compound & system & method & shortest adsorbate–surface F–Ni distance [Å] & largest change in Mo–F bond distance upon adsorption [Å] \\
\hline
MoF$_{6}$ adsorbate on the clean (111) surface of nickel & molecular adsorption, coverage 1.20 nm⁻² & r2SCAN+rVV10 & 1.99 & 0.165 \\